When the (10-1) surface of Na2Bi4O7 [C2/c] is calculated with r2SCAN meta-GGA, the surface energy is 0.30 J m⁻².

When the (110) surface of Ag2GaAlSe2S2 [C2] is calculated with r2SCAN meta-GGA, the surface energy is 0.42 J m⁻².

When the (1 1 6) surface plane of Be2Sb4SiSn [I-4] is calculated with r2SCAN meta-GGA, the surface energy is 0.72 J m⁻².

We ran r²SCAN+rVV10 on the (1 2 0) surface plane of BaS4Sn3 [P2_1/c] and found that its surface energy is 0.36 J m⁻².

When the (1 1 6) surface plane of Cd2InPd5 [I4/mmm] is calculated with r²SCAN+rVV10, the surface energy is 1.61 J m⁻².

When the (1 0 0) surface plane of CdI4Li2 [I-42m] is calculated with r²SCAN+rVV10, the surface energy is 0.22 J m⁻².

When the (3 3 1) surface plane of pyrochlore Hf2La2O7 is calculated with r²SCAN+rVV10 (remark: may be polar), the surface energy is 1.63 J m⁻².

We ran r²SCAN+rVV10 on the (0 0 1) surface plane of Ag2GeHgS3Te [Cm] and found that its surface energy is 0.41 J m⁻².

We ran r²SCAN+rVV10 on the (11-21) surface plane of N6W5 [P6_3/mcm] and found that its surface energy is 3.15 J m⁻².

We ran r2SCAN meta-GGA on the (10-12) surface of RbScO2 [P63/mmc] and found that its surface energy is 0.71 J m⁻².

When the (103) surface of NiZnAl4 [I41/amd] (no spin) is calculated with r2SCAN meta-GGA, the surface energy is 1.41 J m⁻².

When the (1 0 -1) surface plane of CaS2Se2Y2 [P2/m] is calculated with r²SCAN+rVV10, the surface energy is 0.65 J m⁻².